Simulation summary

Task: estimate the DFT (PBEsol) result for a sheet of NiClI (remark: doubtful).
Answer: valence band maximum below the vacuum level 6.02 eV

Task: estimate the DFT (PBEsol) result for a sheet of MoWS4 (+1.5% uniaxial strain along the shortest lattice vector).
Answer: valence band maximum below the vacuum level 5.89 eV

Task: estimate the rev-vdW-DF2 result for a sheet of MoS2 (+1.5% equibiaxial in-plane strain).
Answer: valence band maximum below the vacuum level 5.85 eV

Task: estimate the DFT (r2SCAN) result for a sheet of InGaSe2 (remark: doubtful).
Answer: valence band maximum below the vacuum level 6.28 eV

Task: estimate the SCAN result for a sheet of Sb2S3 (-0.8% uniaxial strain along the shortest lattice vector).
Answer: valence band maximum below the vacuum level 6.05 eV

Q: What does DFT (PBEsol) give for a sheet of In2TeSe (+2.25% biaxial strain in its plane) (remark: doubtful)?
A: The valence band maximum below the vacuum level is 5.47 eV.

Task: estimate the revPBE result for a sheet of Bi2ZnTe4 (+3.6% equibiaxial in-plane strain).
Answer: valence band maximum below the vacuum level 5.28 eV

Task: estimate the hybrid DFT (HSE06) result for a sheet of WCu2S4.
Answer: valence band maximum below the vacuum level 6.46 eV